Computed values

compound  symmetry  theory  remark  result
Sn3S5Se  P31m  rVV10  -  lowest ω_opt(Γ) (< 0 if imaginary) 60.86 1/cm
CoNi3Cu2  Pmn21  DFT (PBEsol)  -  lowest ω_opt(Γ) (< 0 if imaginary) 62.79 1/cm
Ti4Co  I4/m  DFT (PBEsol)  -  lowest ω_opt(Γ) (< 0 if imaginary) 112.0 1/cm
Fe5Ir4  I4/mmm  MACE-MPA-0 (machine-learned potential)  -  lowest ω_opt(Γ) (< 0 if imaginary) 94.28 1/cm
HfIr2In  I4/mmm  DFT (PBEsol)  -  lowest ω_opt(Γ) (< 0 if imaginary) 119.4 1/cm
ZrCo4P2  P42/mnm  PET-OMat-S (machine-learned potential)  -  lowest ω_opt(Γ) (< 0 if imaginary) 121.4 1/cm
Zn2PAt  I-42d  PET-MAD-S 1.6 (machine-learned potential)  -  lowest ω_opt(Γ) (< 0 if imaginary) 45.31 1/cm
ordered Ba0.5Ca0.5AuAs  P-3m1  DFT (PBEsol)  -  lowest ω_opt(Γ) (< 0 if imaginary) 45.70 1/cm
K2CaBr4  C2/m  DFT-LDA  -  lowest ω_opt(Γ) (< 0 if imaginary) 50.77 1/cm
FePt8  I4/mmm  MACE-MPA-0 (machine-learned potential)  -  lowest ω_opt(Γ) (< 0 if imaginary) 77.93 1/cm
MgZn3Se3Te  P3m1  PET-OMAD-S (machine-learned potential)  -  lowest ω_opt(Γ) (< 0 if imaginary) 36.65 1/cm
In2Se5  I4/m  DFT (PBEsol)  -  lowest ω_opt(Γ) (< 0 if imaginary) 47.34 1/cm; mean electronic dielectric constant ε_∞ 11.41; directionally averaged long-wavelength refractive index 3.377
TiIn3  I4/mmm  PET-OMAD-S (machine-learned potential)  -  lowest ω_opt(Γ) (< 0 if imaginary) 83.38 1/cm
Pb2SnSeTe2  P3m1  DFT (PBEsol)  -  lowest ω_opt(Γ) (< 0 if imaginary) 38.91 1/cm
Nb4Rh  R-3m  PET-OMat-S (machine-learned potential)  -  lowest ω_opt(Γ) (< 0 if imaginary) 134.2 1/cm
Mg3Y3PtPd2  P-62m  PET-OMat-S (machine-learned potential)  -  lowest ω_opt(Γ) (< 0 if imaginary) 80.57 1/cm
HfMoN2  Pnma  DFT (PBEsol)  -  lowest ω_opt(Γ) (< 0 if imaginary) 87.85 1/cm
Hf5AlPb2  I4/mcm  PET-MAD-S 1.6 (machine-learned potential)  -  lowest ω_opt(Γ) (< 0 if imaginary) 44.31 1/cm
Mg3Y4Bi  R-3m  PET-OMAD-S (machine-learned potential)  -  lowest ω_opt(Γ) (< 0 if imaginary) 66.64 1/cm
KMnVF6  P312  SevenNet-0 (machine-learned potential)  -  lowest ω_opt(Γ) (< 0 if imaginary) 88.87 1/cm
YHf2Rh3  P4/mmm  DFT (PBEsol)  -  lowest ω_opt(Γ) (< 0 if imaginary) 54.07 1/cm
Ti4Nb4Zn  I4/mmm  DFT (PBEsol)  -  lowest ω_opt(Γ) (< 0 if imaginary) 98.66 1/cm
Zr4NiCu  P4/mcc  DFT (PBEsol)  -  lowest ω_opt(Γ) (< 0 if imaginary) 83.57 1/cm
Hf2SnS6  P-31m  rVV10  -  lowest ω_opt(Γ) (< 0 if imaginary) 40.33 1/cm
Sc5MoN6  C2/m  DFT (PBEsol)  -  lowest ω_opt(Γ) (< 0 if imaginary) 182.5 1/cm
Nb6MoRu  I4/mmm  DFT (PBEsol)  -  lowest ω_opt(Γ) (< 0 if imaginary) 138.8 1/cm
Nb4Au  C2/m  PET-MAD-S 1.6 (machine-learned potential)  -  lowest ω_opt(Γ) (< 0 if imaginary) 61.04 1/cm
Mg3Hf3Zr  P63/m  PET-MAD-S 1.6 (machine-learned potential)  -  lowest ω_opt(Γ) (< 0 if imaginary) 65.07 1/cm
RbMnVBr6  P312  PET-OMat-S (machine-learned potential)  -  lowest ω_opt(Γ) (< 0 if imaginary) 39.59 1/cm
Fe2PdNi6  C2/m  DFT (PBEsol)  -  lowest ω_opt(Γ) (< 0 if imaginary) 117.8 1/cm
GaVO4  C2/m  PET-MAD-S 1.6+D3(BJ) (machine-learned potential)  -  lowest ω_opt(Γ) (< 0 if imaginary) 87.71 1/cm
NiPtO3  R-3  SevenNet-l3i5 (machine-learned potential)  not the ground state  lowest ω_opt(Γ) (< 0 if imaginary) 133.4 1/cm